r2SCAN+rVV10 run on cesium cerium protactinium selenide (Cs2CePa2Se6) (C2/m) finished: magnitude of the Ce spin magnetic moment with spin-orbit coupling = 1.08 μB, magnitude of the Pa spin magnetic moment with spin-orbit coupling = 1.10 μB, total m_s (with SOC) = 3.83 μB per formula unit
r2SCAN run on uranium molybdenum phosphide (UMo13P9) (P-6m2) finished: magnitude of the U spin magnetic moment with spin-orbit coupling = 1.74 μB, total m_s (with SOC) = 1.68 μB per formula unit
r2SCAN+rVV10 run on Sr2Sc3Bi4 intermetallic (P2_1/c) finished: magnitude of the Sc spin magnetic moment with spin-orbit coupling = 0.24 μB, total m_s (with SOC) = 1.06 μB per formula unit
r2SCAN+rVV10 run on potassium uranium selenide (K5USe5) (C2/m) finished: magnitude of the U spin magnetic moment with spin-orbit coupling = 1.25 μB
r2SCAN run on Sc2Co5SnSi2 (P4/mbm) finished: magnitude of the Sc spin magnetic moment with spin-orbit coupling = 0.18 μB, total m_s (with SOC) = 2.23 μB per formula unit
r2SCAN run on EuPd2Pt3 intermetallic (P6/mmm) finished: magnitude of the Eu spin magnetic moment with spin-orbit coupling = 6.62 μB
r2SCAN run on NbCoIrAl intermetallic (F-43m) finished: magnitude of the Co spin magnetic moment with spin-orbit coupling = 1.73 μB, magnitude of the Ir spin magnetic moment with spin-orbit coupling = 0.19 μB, total m_s (with SOC) = 1.99 μB per formula unit
r2SCAN+U run on thallium cobalt fluoride (Tl2CoF6) (C2/m) finished: magnitude of the Co spin magnetic moment with spin-orbit coupling = 3.06 μB, magnitude of the F spin magnetic moment with spin-orbit coupling = 0.11 μB
r2SCAN+rVV10 run on sodium manganese hafnium telluride (Na2MnHfTe4) (P2/m) finished: magnitude of the Mn spin magnetic moment with spin-orbit coupling = 4.44 μB
r2SCAN+U run on copper(II) tungstate (P-1) finished: magnitude of the Cu spin magnetic moment with spin-orbit coupling = 0.72 μB
r2SCAN run on MnPt9Al2 intermetallic (P4/mmm) finished: magnitude of the Mn spin magnetic moment with spin-orbit coupling = 4.06 μB, total m_s (with SOC) = 4.47 μB per formula unit
r2SCAN run on CoRhPt (C2/m) finished: magnitude of the Co spin magnetic moment with spin-orbit coupling = 2.28 μB, magnitude of the Rh spin magnetic moment with spin-orbit coupling = 0.86 μB, magnitude of the Pt spin magnetic moment with spin-orbit coupling = 0.36 μB, total m_s (with SOC) = 3.36 μB per formula unit
r2SCAN run on FrCr5Se8 (C2/m) finished: magnitude of the Cr spin magnetic moment with spin-orbit coupling = 2.95 μB, magnitude of the Se spin magnetic moment with spin-orbit coupling = 0.12 μB, total m_s (with SOC) = 15.00 μB per formula unit
r2SCAN+U run on copper uranium fluoride (CuUF6) (P-1) finished: magnitude of the Cu spin magnetic moment with spin-orbit coupling = 0.68 μB, magnitude of the U spin magnetic moment with spin-orbit coupling = 1.43 μB, total m_s (with SOC) = 0.90 μB per formula unit
r2SCAN+U run on BFO (Pm) finished: magnitude of the Fe spin magnetic moment with spin-orbit coupling = 3.75 μB
r2SCAN run on Ce2Re2Si2C (C2/m) finished: magnitude of the Ce spin magnetic moment with spin-orbit coupling = 0.73 μB